Relaxed structures from a DFT study of Be on Si's site at the Si core of the basal 30° Shockley partial in SiC (P63mc)

They can include metastable forms and reference structures, such as a clean host or a free molecule. Learned potentials proposed many of the starting structures, and made any amorphous part.

The defect in the dipole's cell (BeC448Si447, charge -2), relaxed in r2SCAN:
896
Lattice="19.1785 -20.1684 -0.681 18.2296 20.1684 0.7312 0 0 12.3107" pbc="T T T"
Si 11.87 0.265 0.047
Si 20.823 -2.196 0.134
C 15.398 -0.33 0.088
C 17.268 -17.956 0.188
Si 20.831 -17.333 0.193
C 20.887 -15.442 0.247
C 20.897 -5.353 0.243
Si 19.109 -4.727 0.23
C 19.052 -2.833 0.16
C 24.449 -2.792 0.187
Si 15.495 -2.219 0.194
Si 26.244 -2.065 0.192
C 15.552 -15.434 0.282
Si 19.11 -14.81 0.258
C 19.141 -12.913 0.289
C 24.502 -12.927 0.313
Si 15.582 -12.291 0.324
Si 20.924 -12.289 0.291
C 15.593 -10.403 0.324
C 20.932 -10.398 0.302
Si 17.369 -9.772 0.302
Si 22.714 -9.761 0.323
C 17.363 -7.879 0.284
C 22.706 -7.863 0.317
Si 15.583 -7.261 0.299
Si 20.92 -7.241 0.284
C 15.563 -5.375 0.272
Si 13.784 -4.757 0.312
Si 24.482 -4.68 0.278
C 13.743 -2.862 0.276
Si 10.25 -2.319 0.337
C 13.807 -12.903 0.363
C 10.257 -10.39 0.427
C 26.288 -10.404 0.384
Si 12.036 -9.778 0.375
C 12.033 -7.892 0.356
Si 10.253 -7.288 0.417
Si 26.285 -7.204 0.391
C 10.25 -5.414 0.421
C 26.282 -5.302 0.358
Si 28.071 -9.764 0.45
C 28.067 -7.857 0.476
Si 8.479 -4.786 0.495
Si 29.887 -4.69 0.547
C 8.486 -2.907 0.535
C 31.67 -5.351 0.596
C 29.931 -2.808 0.617
Si 4.996 -2.222 0.65
Si 8.667 0.248 0.591
C 3.219 -2.844 0.665
Si 31.731 -2.174 0.693
C 5.073 -0.327 0.748
Si 3.322 0.312 0.776
Si 35.414 0.321 0.832
C 31.849 -0.286 0.852
Si 30.049 0.347 0.874
C 3.424 2.203 0.872
Si 7.05 2.788 0.937
C 8.848 2.115 0.989
C 30.201 2.24 1.026
Si 33.729 2.842 0.954
C 7.09 4.685 0.995
Si 5.302 5.339 0.963
Si 7.111 7.863 1.04
Si 28.454 2.908 1.116
Si 10.699 5.298 1.122
Si 32.011 5.369 1.065
C 10.69 7.211 1.124
C 28.489 4.806 1.172
Si 26.716 5.405 1.236
C 26.71 7.295 1.233
Si 12.473 7.854 1.206
Si 28.488 7.899 1.172
C 12.465 9.753 1.216
Si 24.928 10.396 1.227
C 24.928 12.28 1.223
Si 12.47 12.928 1.247
C 24.995 2.259 1.313
C 12.498 4.683 1.259
C 23.181 4.754 1.323
Si 16.081 5.349 1.329
Si 21.41 5.369 1.343
C 16.053 7.246 1.284
C 21.383 7.265 1.31
Si 17.83 7.875 1.305
Si 23.156 7.893 1.283
C 17.818 9.765 1.292
C 23.149 9.777 1.266
Si 14.248 10.392 1.261
Si 19.598 10.398 1.292
C 14.253 12.291 1.281
C 19.603 12.292 1.299
Si 17.826 12.916 1.308
Si 23.158 12.907 1.27
C 17.852 14.805 1.338
C 23.173 14.792 1.3
Si 16.077 15.441 1.337
Si 21.408 15.431 1.336
Si 25.131 0.357 1.394
C 14.342 2.189 1.423
C 19.707 2.216 1.43
Si 12.527 2.786 1.355
Si 17.924 2.836 1.429
Si 23.236 2.859 1.369
C 17.866 4.726 1.36
C 16.131 17.335 1.397
Si 17.917 17.965 1.415
C 23.357 -0.288 1.519
Si 19.813 0.319 1.537
C 18.002 19.86 1.492
C 18.061 -0.321 1.578
Si 14.456 0.298 1.601
C 19.929 -17.959 1.718
Si 18.16 -17.33 1.736
C 16.395 -2.846 1.733
C 21.732 -2.82 1.695
Si 18.155 -2.209 1.687
Si 23.512 -2.168 1.68
C 12.664 -0.352 1.695
C 18.214 -15.439 1.791
Si 16.441 -14.808 1.821
Si 21.79 -14.815 1.796
C 21.819 -12.916 1.827
Si 18.25 -12.291 1.833
Si 23.606 -12.292 1.85
C 18.26 -10.401 1.839
Si 20.039 -9.767 1.838
C 14.695 -7.88 1.847
C 20.031 -7.872 1.825
Si 18.249 -7.252 1.817
C 18.226 -5.364 1.781
C 23.582 -5.336 1.817
Si 16.444 -4.739 1.793
Si 21.788 -4.712 1.775
C 27.198 -2.732 1.821
Si 12.83 -2.235 1.808
C 16.471 -12.913 1.853
Si 12.923 -12.278 1.912
C 12.929 -10.396 1.906
C 23.61 -10.397 1.869
Si 14.702 -9.773 1.866
Si 25.394 -9.756 1.913
C 25.388 -7.848 1.92
Si 12.914 -7.268 1.883
Si 23.599 -7.226 1.86
C 12.895 -5.379 1.867
Si 11.114 -4.76 1.944
Si 27.187 -4.646 1.903
Si 9.365 -9.778 1.974
C 9.362 -7.899 1.962
Si 7.589 -7.279 2.022
Si 28.963 -7.22 2.034
C 7.598 -5.401 2.045
C 11.068 -2.832 1.951
C 28.971 -5.325 2.052
Si 5.838 -4.751 2.105
Si 7.665 -2.26 2.117
Si 29.018 -2.14 2.138
Si 32.578 -4.717 2.156
C 5.876 -2.856 2.163
C 32.635 -2.825 2.222
Si 2.344 -2.208 2.215
C 7.826 -0.367 2.195
Si 34.427 -2.197 2.262
C 2.418 -0.313 2.292
Si 0.662 0.319 2.314
Si 6.024 0.287 2.276
C 29.16 -0.262 2.433
C 34.527 -0.305 2.36
Si 32.762 0.331 2.381
C 6.125 2.175 2.444
Si 4.342 2.82 2.428
C 32.847 2.222 2.492
Si 31.084 2.857 2.549
C 4.394 4.713 2.486
Si 9.782 2.727 2.62
C 9.792 4.645 2.625
C 31.127 4.752 2.612
Si 8.001 5.31 2.559
C 8.008 7.221 2.584
C 27.591 2.373 2.697
Si 29.369 5.416 2.681
C 29.379 7.3 2.702
Si 9.793 7.851 2.652
C 9.787 9.754 2.679
Si 11.569 10.395 2.745
Si 25.839 2.918 2.815
C 25.823 4.797 2.8
Si 13.397 5.329 2.8
Si 24.056 5.394 2.844
C 13.376 7.23 2.76
C 24.042 7.284 2.821
Si 15.155 7.866 2.811
Si 20.496 7.882 2.846
Si 25.82 7.898 2.775
C 15.144 9.759 2.807
C 20.486 9.77 2.83
C 25.815 9.777 2.759
Si 16.926 10.395 2.829
Si 22.263 10.4 2.81
C 11.569 12.299 2.772
C 16.932 12.291 2.842
C 22.267 12.291 2.811
Si 15.151 12.918 2.83
Si 20.495 12.914 2.839
C 11.608 2.135 2.897
C 22.359 2.23 2.933
C 15.192 4.713 2.868
C 20.528 4.736 2.895
Si 18.75 5.359 2.891
C 18.721 7.255 2.851
C 15.178 14.808 2.861
C 20.516 14.802 2.869
Si 18.746 15.437 2.887
C 18.793 17.331 2.944
C 25.942 -0.286 2.974
Si 22.464 0.333 3.039
Si 27.586 0.552 3.049
C 17.039 2.206 2.977
Si 15.243 2.823 2.951
Si 20.585 2.844 2.954
C 15.405 -0.334 3.133
C 20.706 -0.31 3.095
Si 17.154 0.31 3.091
C 19.052 -2.833 3.24
Si 20.823 -2.197 3.213
C 17.268 -17.956 3.267
Si 20.833 -17.333 3.269
C 20.887 -15.442 3.325
Si 19.11 -14.81 3.335
C 15.564 -5.376 3.347
C 20.897 -5.353 3.321
Si 19.108 -4.727 3.308
C 13.744 -2.867 3.333
C 24.431 -2.801 3.264
Si 15.495 -2.223 3.259
Si 26.212 -2.131 3.271
Si 11.794 0.254 3.296
C 15.553 -15.434 3.361
C 13.807 -12.903 3.441
C 19.141 -12.913 3.367
C 24.499 -12.924 3.391
Si 15.583 -12.29 3.4
Si 20.924 -12.289 3.368
C 15.593 -10.403 3.399
C 20.932 -10.398 3.38
Si 17.369 -9.772 3.379
Si 22.714 -9.761 3.401
C 12.034 -7.892 3.433
C 17.363 -7.879 3.361
C 22.706 -7.862 3.396
Si 15.584 -7.262 3.376
Si 20.92 -7.242 3.362
C 26.28 -5.3 3.437
Si 13.785 -4.759 3.384
Si 24.475 -4.691 3.356
C 10.257 -10.39 3.505
C 26.288 -10.404 3.462
Si 12.036 -9.777 3.451
Si 28.07 -9.765 3.528
Si 10.253 -7.289 3.486
Si 26.285 -7.206 3.47
C 10.248 -5.416 3.492
C 28.066 -7.857 3.555
Si 8.476 -4.792 3.584
Si 29.891 -4.693 3.619
C 8.474 -2.917 3.646
Si 10.23 -2.317 3.598
C 31.672 -5.35 3.673
C 3.22 -2.844 3.736
C 29.94 -2.801 3.679
Si 4.998 -2.222 3.719
Si 31.748 -2.187 3.763
C 5.082 -0.327 3.791
Si 3.327 0.312 3.833
Si 8.594 0.262 3.841
C 31.881 -0.296 3.909
Si 35.415 0.321 3.913
C 3.427 2.202 3.946
Si 30.135 0.343 3.972
Si 7.035 2.803 4.022
Si 33.732 2.843 4.034
Si 5.298 5.344 4.042
C 8.812 2.138 4.085
C 30.203 2.243 4.097
C 7.082 4.695 4.075
Si 32.013 5.37 4.144
Si 7.111 7.862 4.118
C 10.219 -0.507 4.159
Si 28.476 2.966 4.21
C 28.492 4.828 4.24
Si 10.701 5.298 4.197
C 10.691 7.211 4.2
C 12.504 4.688 4.33
Si 26.712 5.413 4.317
C 26.709 7.297 4.31
Si 12.474 7.854 4.283
Si 28.489 7.901 4.25
C 12.465 9.753 4.294
C 23.15 9.776 4.344
Si 14.248 10.392 4.339
Si 24.928 10.396 4.305
C 24.929 12.281 4.3
Si 12.47 12.927 4.325
Si 23.159 12.907 4.345
C 24.998 2.252 4.396
Si 12.54 2.796 4.426
C 17.865 4.725 4.438
C 23.183 4.753 4.401
Si 16.079 5.348 4.407
Si 21.41 5.37 4.421
C 16.052 7.245 4.362
C 21.385 7.265 4.388
Si 17.829 7.875 4.383
Si 23.157 7.893 4.362
C 17.818 9.765 4.37
Si 19.597 10.398 4.37
C 14.253 12.291 4.359
C 19.603 12.292 4.377
Si 17.826 12.916 4.386
C 17.852 14.805 4.417
C 23.174 14.792 4.373
Si 16.077 15.441 4.415
Si 21.409 15.431 4.411
Si 25.081 0.35 4.518
C 14.358 2.191 4.496
C 19.704 2.215 4.509
Si 17.92 2.834 4.507
Si 23.229 2.86 4.451
C 16.131 17.335 4.476
Si 17.918 17.965 4.494
C 23.344 -0.297 4.609
Si 19.805 0.319 4.617
C 18.002 19.86 4.574
C 18.044 -0.32 4.657
Si 14.54 0.297 4.664
C 19.933 -17.96 4.795
Si 18.163 -17.331 4.814
C 16.384 -2.842 4.812
C 21.732 -2.822 4.774
Si 18.148 -2.208 4.765
Si 23.508 -2.178 4.769
C 12.849 -0.367 4.752
C 18.216 -15.439 4.869
Si 16.442 -14.807 4.9
Si 21.787 -14.811 4.874
C 16.471 -12.911 4.931
C 21.817 -12.914 4.905
Si 18.25 -12.29 4.911
Si 23.605 -12.292 4.928
C 18.26 -10.401 4.917
C 23.61 -10.397 4.947
Si 14.707 -9.779 4.944
Si 20.038 -9.767 4.916
C 14.706 -7.893 4.924
C 20.03 -7.871 4.903
Si 18.247 -7.252 4.894
Si 23.599 -7.227 4.939
C 12.928 -5.419 4.945
C 18.223 -5.363 4.859
C 23.582 -5.335 4.898
Si 16.439 -4.737 4.871
Si 21.786 -4.715 4.854
C 27.207 -2.722 4.897
Si 12.876 -2.262 4.882
Si 12.923 -12.278 4.991
C 12.929 -10.396 4.984
Si 25.394 -9.757 4.991
C 9.365 -7.891 5.04
C 25.388 -7.849 4.998
Si 12.931 -7.288 4.961
Si 11.155 -4.839 5.018
Si 27.19 -4.648 4.982
C 11.168 -3.009 5.02
Si 9.366 -9.774 5.053
Si 7.588 -7.28 5.101
Si 28.964 -7.219 5.111
C 7.59 -5.405 5.125
C 28.975 -5.319 5.128
Si 5.828 -4.757 5.183
Si 32.577 -4.718 5.236
C 5.843 -2.869 5.242
Si 7.602 -2.252 5.199
Si 29.053 -2.155 5.22
C 32.632 -2.825 5.303
Si 2.352 -2.209 5.292
Si 34.426 -2.199 5.342
C 7.615 -0.358 5.295
C 2.438 -0.313 5.368
C 34.521 -0.305 5.439
Si 0.672 0.318 5.391
Si 5.928 0.303 5.368
Si 27.639 0.549 5.418
C 29.28 -0.293 5.522
Si 32.756 0.329 5.475
C 6.101 2.188 5.524
Si 4.331 2.832 5.508
C 32.844 2.22 5.569
Si 31.085 2.857 5.641
C 4.388 4.72 5.564
Si 8.002 5.311 5.636
Si 9.8 2.74 5.687
C 9.797 4.652 5.702
C 31.126 4.751 5.689
C 8.008 7.221 5.662
Si 9.793 7.851 5.73
C 27.622 2.37 5.776
Si 29.369 5.414 5.772
C 13.374 7.228 5.839
C 29.378 7.297 5.78
C 9.787 9.754 5.757
C 25.816 9.779 5.836
Si 11.569 10.395 5.823
C 11.569 12.3 5.849
C 10.245 -0.515 5.9
Si 25.856 2.911 5.906
C 15.19 4.712 5.949
C 25.829 4.79 5.877
Si 13.395 5.326 5.881
Si 24.059 5.392 5.925
C 18.722 7.255 5.928
C 24.044 7.282 5.899
Si 15.155 7.865 5.889
Si 20.497 7.882 5.924
Si 25.821 7.899 5.856
C 15.144 9.758 5.884
C 20.486 9.771 5.907
Si 16.925 10.394 5.907
Si 22.264 10.401 5.887
C 16.931 12.291 5.92
C 22.268 12.292 5.888
Si 15.151 12.918 5.908
Si 20.495 12.915 5.916
C 15.177 14.808 5.939
C 20.518 14.803 5.947
C 11.639 2.154 5.956
C 22.357 2.23 6.01
Si 15.239 2.822 6.032
Si 20.584 2.845 6.032
C 20.528 4.736 5.972
Si 18.75 5.359 5.968
Si 18.748 15.437 5.964
C 18.798 17.331 6.022
C 26.059 -0.246 6.071
Si 22.459 0.334 6.131
C 17.037 2.206 6.059
C 15.398 -0.33 6.244
C 20.704 -0.311 6.172
Si 11.87 0.265 6.203
Si 17.151 0.311 6.189
C 17.269 -17.956 6.343
Si 20.831 -17.333 6.349
C 19.052 -2.833 6.316
C 24.449 -2.787 6.341
Si 15.495 -2.219 6.35
Si 20.822 -2.197 6.293
C 15.553 -15.434 6.437
C 20.887 -15.442 6.403
Si 19.11 -14.81 6.414
C 19.141 -12.913 6.445
Si 20.924 -12.289 6.446
C 17.363 -7.879 6.44
Si 20.92 -7.242 6.44
C 15.563 -5.375 6.428
C 20.897 -5.353 6.4
Si 19.108 -4.727 6.386
Si 24.481 -4.684 6.435
C 13.743 -2.862 6.432
Si 26.242 -2.111 6.366
C 13.807 -12.904 6.518
C 24.502 -12.927 6.469
Si 15.583 -12.291 6.479
C 15.593 -10.403 6.48
C 20.932 -10.398 6.458
C 26.288 -10.404 6.539
Si 12.036 -9.778 6.531
Si 17.369 -9.772 6.457
Si 22.714 -9.761 6.479
C 12.033 -7.892 6.512
C 22.706 -7.862 6.473
Si 15.583 -7.261 6.454
Si 26.285 -7.206 6.547
C 26.282 -5.3 6.513
Si 13.784 -4.757 6.467
Si 10.25 -2.319 6.492
C 10.257 -10.39 6.582
Si 28.071 -9.765 6.606
C 28.067 -7.857 6.631
Si 10.253 -7.288 6.573
C 10.25 -5.414 6.577
Si 8.479 -4.786 6.651
Si 29.89 -4.694 6.704
C 8.486 -2.906 6.69
Si 8.667 0.248 6.747
C 31.672 -5.351 6.752
C 3.219 -2.844 6.82
C 29.936 -2.805 6.768
Si 4.996 -2.222 6.805
Si 31.744 -2.182 6.851
C 5.073 -0.327 6.903
Si 3.322 0.312 6.931
C 31.865 -0.292 7.003
Si 35.417 0.321 6.989
C 3.424 2.203 7.027
Si 30.096 0.348 7.082
C 8.848 2.115 7.144
Si 7.05 2.788 7.093
Si 33.732 2.843 7.114
Si 5.302 5.339 7.119
C 30.204 2.241 7.181
C 7.09 4.685 7.151
Si 32.012 5.369 7.225
Si 7.111 7.862 7.195
Si 28.466 2.922 7.309
C 28.49 4.806 7.319
Si 10.699 5.298 7.278
C 10.69 7.211 7.279
Si 28.488 7.9 7.329
C 12.498 4.683 7.414
Si 26.716 5.407 7.4
C 16.053 7.246 7.439
C 26.71 7.294 7.387
Si 12.473 7.854 7.361
Si 23.157 7.893 7.44
C 12.465 9.753 7.371
C 17.818 9.765 7.448
C 23.149 9.776 7.421
Si 14.248 10.391 7.417
Si 19.598 10.398 7.448
Si 24.928 10.396 7.383
C 14.253 12.291 7.437
C 24.928 12.28 7.378
Si 12.47 12.927 7.403
Si 23.158 12.907 7.425
C 24.999 2.26 7.469
Si 12.526 2.786 7.51
Si 23.233 2.86 7.529
C 17.866 4.726 7.515
C 23.183 4.753 7.479
Si 16.081 5.349 7.484
Si 21.41 5.369 7.499
C 21.384 7.265 7.465
Si 17.83 7.875 7.46
C 19.603 12.292 7.455
Si 17.826 12.916 7.463
C 17.852 14.805 7.494
C 23.173 14.792 7.456
Si 16.077 15.441 7.493
Si 21.408 15.431 7.492
Si 25.143 0.366 7.599
C 14.342 2.189 7.579
C 19.708 2.216 7.587
Si 17.924 2.836 7.585
C 16.132 17.334 7.553
Si 17.918 17.965 7.57
C 18.004 19.86 7.647
C 18.062 -0.321 7.734
C 23.374 -0.285 7.671
Si 19.815 0.32 7.697
C 21.736 -2.817 7.849
Si 18.155 -2.209 7.844
Si 23.518 -2.167 7.846
Si 14.456 0.298 7.757
C 19.929 -17.959 7.874
Si 18.16 -17.33 7.892
C 18.214 -15.439 7.947
C 18.226 -5.364 7.937
Si 16.444 -4.739 7.949
Si 21.788 -4.711 7.931
C 16.395 -2.846 7.889
C 12.664 -0.352 7.85
Si 16.441 -14.808 7.978
Si 21.79 -14.815 7.951
C 16.471 -12.913 8.009
C 21.819 -12.916 7.983
Si 18.249 -12.291 7.989
Si 23.606 -12.292 8.005
C 18.26 -10.402 7.995
C 23.61 -10.397 8.024
Si 14.701 -9.773 8.022
Si 20.038 -9.767 7.994
C 14.695 -7.881 8.002
C 20.031 -7.872 7.98
Si 12.914 -7.268 8.039
Si 18.249 -7.252 7.972
Si 23.599 -7.225 8.015
C 12.895 -5.379 8.023
C 23.583 -5.334 7.972
C 27.199 -2.733 7.978
Si 12.83 -2.235 7.963
Si 12.921 -12.281 8.068
C 12.928 -10.398 8.061
Si 9.365 -9.779 8.131
Si 25.394 -9.756 8.069
C 9.362 -7.899 8.117
C 25.388 -7.848 8.075
Si 11.114 -4.76 8.099
Si 27.188 -4.649 8.063
C 11.068 -2.832 8.106
Si 7.589 -7.279 8.177
Si 28.964 -7.219 8.19
C 7.598 -5.401 8.2
C 28.972 -5.324 8.207
Si 5.838 -4.751 8.26
Si 32.578 -4.717 8.315
C 5.876 -2.856 8.318
Si 7.665 -2.26 8.272
Si 29.024 -2.134 8.303
C 32.635 -2.826 8.381
Si 2.344 -2.208 8.37
Si 34.426 -2.197 8.42
C 7.826 -0.367 8.35
C 2.418 -0.313 8.448
Si 6.024 0.287 8.432
C 34.528 -0.304 8.514
Si 0.661 0.318 8.47
C 29.174 -0.267 8.573
Si 32.762 0.33 8.551
C 6.125 2.175 8.599
C 32.847 2.222 8.646
Si 4.342 2.82 8.584
C 4.394 4.713 8.642
Si 31.082 2.854 8.723
Si 8.001 5.31 8.714
C 8.008 7.221 8.74
C 27.587 2.382 8.837
Si 9.782 2.727 8.775
C 9.792 4.645 8.781
C 31.127 4.751 8.767
Si 29.365 5.407 8.849
Si 9.793 7.852 8.808
C 9.787 9.755 8.835
C 13.376 7.23 8.916
C 29.378 7.295 8.855
Si 25.82 7.896 8.934
C 25.815 9.776 8.914
Si 11.569 10.395 8.901
C 11.569 12.299 8.927
Si 25.847 2.921 8.982
C 15.192 4.713 9.024
C 25.822 4.8 8.956
Si 13.397 5.329 8.955
Si 18.751 5.359 9.047
Si 24.057 5.395 9.004
C 18.722 7.255 9.006
C 24.041 7.284 8.977
Si 15.155 7.866 8.966
Si 20.497 7.882 9.002
C 15.144 9.759 8.962
C 20.486 9.77 8.985
Si 16.926 10.395 8.984
Si 22.264 10.4 8.965
C 16.932 12.291 8.997
C 22.267 12.291 8.966
Si 15.151 12.918 8.986
Si 20.495 12.914 8.994
C 15.178 14.807 9.016
C 20.516 14.802 9.025
Si 18.746 15.437 9.042
C 25.975 -0.285 9.14
C 11.608 2.135 9.052
C 17.039 2.206 9.133
C 22.363 2.231 9.089
Si 15.243 2.823 9.107
Si 20.589 2.844 9.111
C 20.529 4.735 9.05
C 18.793 17.331 9.1
C 20.716 -0.308 9.249
Si 17.155 0.31 9.246
Si 22.482 0.334 9.207
C 15.405 -0.334 9.288
Si 27.622 0.57 9.291
C 17.267 -17.956 9.422
Si 20.832 -17.333 9.425
C 19.055 -2.832 9.395
C 24.436 -2.798 9.419
Si 15.495 -2.222 9.415
Si 20.827 -2.195 9.371
Si 26.221 -2.122 9.443
C 15.551 -15.434 9.516
C 20.887 -15.442 9.48
Si 19.11 -14.81 9.491
C 19.141 -12.913 9.522
C 24.499 -12.924 9.546
Si 20.924 -12.289 9.523
C 20.932 -10.398 9.535
Si 17.368 -9.773 9.534
C 17.363 -7.879 9.516
Si 15.584 -7.262 9.532
Si 20.921 -7.241 9.517
C 15.564 -5.376 9.502
C 20.898 -5.352 9.477
Si 13.785 -4.759 9.54
Si 19.11 -4.726 9.464
Si 24.477 -4.687 9.513
C 13.744 -2.867 9.488
Si 11.794 0.254 9.451
C 13.806 -12.904 9.596
Si 15.581 -12.291 9.555
C 15.593 -10.404 9.555
C 26.288 -10.404 9.617
Si 12.036 -9.778 9.607
Si 22.714 -9.761 9.556
C 12.034 -7.893 9.589
C 22.706 -7.862 9.551
Si 10.253 -7.29 9.641
Si 26.285 -7.205 9.626
C 10.248 -5.416 9.647
C 26.28 -5.301 9.593
C 10.257 -10.391 9.661
Si 28.071 -9.764 9.684
C 28.066 -7.857 9.71
Si 8.476 -4.792 9.74
C 31.671 -5.351 9.829
Si 29.889 -4.686 9.779
C 8.474 -2.917 9.801
C 29.934 -2.803 9.837
Si 10.23 -2.317 9.753
C 3.219 -2.844 9.892
Si 4.998 -2.222 9.874
Si 31.738 -2.176 9.923
C 5.082 -0.327 9.946
Si 3.326 0.312 9.988
Si 8.594 0.262 9.996
C 31.871 -0.289 10.061
Si 35.412 0.321 10.07
C 3.427 2.202 10.102
Si 30.085 0.337 10.164
C 8.812 2.138 10.24
Si 7.035 2.803 10.178
Si 33.729 2.842 10.192
C 7.082 4.695 10.23
Si 5.299 5.344 10.197
C 10.218 -0.507 10.315
C 30.198 2.24 10.253
Si 32.01 5.368 10.302
Si 7.111 7.862 10.273
Si 28.446 2.91 10.404
C 28.491 4.813 10.394
Si 10.701 5.298 10.352
C 10.691 7.211 10.355
Si 12.474 7.854 10.439
Si 28.488 7.896 10.406
C 12.465 9.753 10.449
C 25.005 2.253 10.55
C 12.504 4.688 10.485
Si 26.717 5.405 10.479
C 16.052 7.245 10.517
C 21.384 7.264 10.543
C 26.709 7.295 10.465
Si 17.83 7.875 10.538
Si 23.157 7.893 10.519
C 17.818 9.765 10.526
C 23.15 9.777 10.499
Si 14.248 10.392 10.495
Si 19.597 10.398 10.526
Si 24.928 10.396 10.46
C 14.253 12.291 10.514
C 19.603 12.292 10.533
C 24.929 12.281 10.455
Si 12.47 12.929 10.481
Si 17.826 12.916 10.541
Si 23.159 12.907 10.5
C 23.174 14.792 10.528
Si 12.54 2.796 10.582
Si 23.244 2.856 10.608
C 17.865 4.725 10.593
C 23.183 4.752 10.557
Si 16.079 5.347 10.562
Si 21.412 5.368 10.577
C 17.851 14.805 10.572
Si 16.077 15.441 10.571
Si 21.409 15.431 10.567
C 16.13 17.335 10.633
Si 17.916 17.965 10.65
Si 25.159 0.349 10.72
C 14.358 2.191 10.651
C 19.706 2.215 10.663
Si 17.922 2.834 10.662
C 18 19.86 10.73
C 18.046 -0.319 10.811
C 23.37 -0.287 10.762
Si 14.54 0.297 10.819
Si 19.809 0.319 10.771
C 21.736 -2.819 10.929
Si 18.149 -2.208 10.92
Si 23.518 -2.166 10.928
C 12.849 -0.367 10.907
C 19.933 -17.96 10.951
Si 18.162 -17.331 10.969
C 18.215 -15.439 11.024
Si 21.787 -14.811 11.03
Si 18.248 -7.251 11.049
C 18.224 -5.363 11.014
Si 16.439 -4.737 11.026
Si 21.789 -4.711 11.009
C 16.385 -2.842 10.967
C 27.204 -2.727 11.05
Si 12.876 -2.262 11.037
Si 16.441 -14.808 11.055
C 16.471 -12.912 11.086
C 21.817 -12.914 11.061
Si 12.92 -12.281 11.146
Si 18.249 -12.291 11.066
Si 23.605 -12.292 11.084
C 12.929 -10.397 11.139
C 18.26 -10.401 11.072
C 23.61 -10.397 11.102
Si 14.706 -9.779 11.099
Si 20.038 -9.767 11.071
Si 25.394 -9.756 11.147
C 14.706 -7.894 11.08
C 20.03 -7.871 11.058
Si 12.931 -7.288 11.116
Si 23.6 -7.225 11.094
C 12.928 -5.419 11.1
C 23.583 -5.336 11.052
Si 27.189 -4.638 11.14
Si 9.366 -9.775 11.208
C 9.365 -7.891 11.195
C 25.388 -7.849 11.153
Si 11.155 -4.839 11.173
C 11.168 -3.009 11.176
Si 7.588 -7.28 11.256
Si 28.964 -7.216 11.267
C 7.59 -5.405 11.28
C 28.973 -5.32 11.284
Si 5.828 -4.757 11.338
Si 32.574 -4.714 11.392
C 5.843 -2.87 11.398
Si 7.602 -2.252 11.354
Si 2.351 -2.209 11.448
Si 29.041 -2.11 11.381
C 32.627 -2.823 11.459
Si 34.42 -2.197 11.498
C 7.615 -0.358 11.45
C 2.438 -0.313 11.524
Si 0.671 0.318 11.546
Si 5.928 0.303 11.523
C 34.515 -0.304 11.596
Si 32.741 0.327 11.628
Be 27.656 0.572 11.638
C 29.26 -0.303 11.668
C 6.101 2.188 11.679
C 32.841 2.22 11.725
Si 4.331 2.832 11.664
C 4.388 4.72 11.72
Si 9.801 2.741 11.842
Si 31.074 2.852 11.791
C 31.124 4.75 11.845
Si 8.002 5.311 11.791
C 8.008 7.221 11.817
C 27.614 2.361 11.939
C 9.797 4.652 11.857
Si 29.361 5.404 11.923
C 29.377 7.294 11.936
Si 9.793 7.851 11.886
C 9.787 9.754 11.912
C 25.823 4.792 12.033
Si 13.395 5.326 12.036
C 13.374 7.228 11.995
Si 15.155 7.866 12.044
Si 25.82 7.897 12.01
C 15.143 9.758 12.04
C 25.816 9.779 11.992
Si 11.569 10.396 11.978
Si 22.264 10.401 12.042
C 11.569 12.299 12.005
C 22.268 12.292 12.044
C 10.245 -0.515 12.055
C 11.639 2.154 12.112
Si 25.89 2.894 12.056
C 15.19 4.712 12.104
C 20.528 4.736 12.127
Si 18.751 5.359 12.123
Si 24.063 5.391 12.078
C 18.722 7.255 12.083
C 24.042 7.284 12.055
Si 20.497 7.882 12.079
C 20.486 9.771 12.063
Si 16.925 10.395 12.062
C 16.931 12.291 12.075
Si 15.15 12.919 12.063
Si 20.495 12.915 12.072
C 15.176 14.809 12.094
C 20.518 14.803 12.102
Si 18.748 15.437 12.12
C 26.065 -0.241 12.241
C 17.037 2.206 12.214
C 22.358 2.23 12.164
Si 15.24 2.822 12.187
Si 20.587 2.844 12.186
C 18.798 17.331 12.177
C 20.705 -0.31 12.325
Si 17.152 0.311 12.343
Si 22.466 0.331 12.277
